Computed values

When an isolated Ti adatom at the A step of stepped Pd(111) (square microfacet) is calculated with transition-state theory on RPBE with PBEsol's prefactor (remark: the same calculation in r2SCAN+rVV10 missed its lab check on barriers; the adatom is metastable, as it's lower once it enters or rearranges the surface; the program warned about an electronic state; the slab's magnetism may be an artefact), the rate constant k(25 °C) per path for hops along the step's lower edge is 120 s⁻¹, the rate constant k(100 °C) per path for hops along the step's lower edge is 17000 s⁻¹, the rate constant k(250 °C) per path for hops along the step's lower edge is 4.5e+06 s⁻¹ and the rate constant k(400 °C) per path for hops along the step's lower edge is 1e+08 s⁻¹.
We ran transition-state theory on PBEsol with r2SCAN+rVV10's prefactor on Hf/Al(111) (single adatom, B step, triangular microfacet) (remark: the same calculation in r2SCAN+rVV10 missed its lab check on barriers; the adatom is metastable, as it's lower once it enters or rearranges the surface; the prefactor is assumed, and may be tenfold off) and found that its rate constant k(25 °C) per path for hops along the step's lower edge is 3.2e+09 s⁻¹, its rate constant k(100 °C) per path for hops along the step's lower edge is 1.1e+10 s⁻¹ and its rate constant k(250 °C) per path for hops along the step's lower edge is 4.9e+10 s⁻¹.